DFT results

AlSiCN in P3m1 by r²SCAN => mass density 3.25 g/cm3, cohesive energy 6.09 eV atom⁻¹
Sc2PS in R-3m, (10-14) surface by r²SCAN => γ_surf 0.75 J m⁻²
Li2NbNi9Cu2Sb4 in I4/mmm by r²SCAN => incompressibility 94 GPa
La2Ir in Fm-3m by r²SCAN => V/N 29.6 Å3/atom
NaLi2Ga4SbTe6 in P1 by r²SCAN => formation energy -0.64 eV atom⁻¹
Zr3Ni5Pd4 in C2/m by r²SCAN => total magnetic moment per atom 0.00 Bohr magnetons per atom
Na3LiSi3B9 in R-3m by r²SCAN => total magnetic moment per atom 0.00 Bohr magnetons per atom
Sr7Ru12O36(O2)2 in P1 by r²SCAN => maximum local moment m_max 1.41 μB, saturation magnetization 0.00 T, E(lowest non-FM order) − E(FM) -197 meV per magnetic atom
La3Bi5O12 in P1 by r2SCAN+U => mass density 7.50 g/cm3, decomposition energy (negative if stable) 30 meV per atom
InGeAsS in P63mc by the study of doping limits (r2SCAN+rVV10, against HSE06's band edges) => E_F − E_V at the p-type doping limit -0.36 eV, depth of the n-type pinning level below the bottom of the conduction band 0.40 eV
Ta8WN15 in C2/m, spin polarization neglected by r²SCAN => formation energy -1.16 eV atom⁻¹
TiSi39C40 in Pm by OFR2 => mass density 3.21 g/cm3
alpha-zirconium monosilicide in Pnma, (0 0 1) surface by r²SCAN => WF 3.54 eV
AgAl31Sn16Te16 in P2 by HSEsol => bandgap calculated with spin–orbit coupling (SOC) 0.63 eV, mass density 4.30 g/cm3, decomposition energy (negative if stable) 88 meV per atom
ordered GeTe0.75S0.25 in P2/c by r2SCAN+rVV10 => mass density 5.70 g/cm3, decomposition energy (negative if stable) 79 meV per atom, cohesive energy 3.40 eV atom⁻¹
MgTiGaB3 in P-3m1 by r²SCAN => total magnetic moment per atom 0.00 Bohr magnetons per atom
CrSi2O7 in C2 by r²SCAN => V/N 15.4 Å3/atom
EuGe15SiTe31 in P1 by r2SCAN+rVV10 => formation energy -0.08 eV atom⁻¹
Zr5Pt2In4 in Pnma, (1 0 0) surface by r²SCAN => γ_surf 1.63 J m⁻²
KCrO3F (potassium fluorotrioxochromate(VI)) in P1 by r²SCAN => computed minimum direct band gap 3.04 eV
La8Sc8SbAsSe12S8Br2 in P1, neutral scandium vacancy defect (Vac_Sc), Sc-rich growth conditions by r²SCAN => defect formation enthalpy ΔH_f 3.98 eV
Ta2FeOsAl2 in Cmcm by r²SCAN => maximum local moment m_max 2.46 μB, saturation magnetization 0.00 T, magnitude of the spin polarisation of the Fermi-level density of states 0.00 %, E(lowest non-FM order) − E(FM) -43 meV per magnetic atom
KNbO2 in P63/mmc, start: r²SCAN by G0W0@r2SCAN => minimum direct gap from r²SCAN-based G₀W₀ 2.29 eV, minimum direct gap minus fundamental gap from G0W0 on top of r2SCAN 0.37 eV
Ag4WS5 in I-4 by HSE => computed minimum direct band gap 1.31 eV, bandgap calculated with spin–orbit coupling (SOC) 1.02 eV